Computed values

Compound  Space group  System  Method  Result
AlBAsSb  R3m  -  DFT (PBE)  D(E) averaged from about 0.2 eV below to about 0.2 eV above EF 0.194 states/eV per atom; avg. Fermi velocity vF 3.904 10⁵ m/s
Ni2ZnGe  Fm-3m  -  DFT (PBEsol)  a 5.728 Å
Sn3Ge3C2  R3m  -  DFT-LDA  ΔEf 0.71 eV per atom
ordered CdSe0.75S0.25  P-43m  P substitutional on S (P_S), 1/4 substitution  DFT (PBE)  energy of substitution 2.08 eV